Q: What does DFT (LDA) give for GeSc2Se2Te2 (R3m) (at 3 GPa)?
A: The density of states within about 0.2 eV of the Fermi energy is 0.841 states/eV per atom.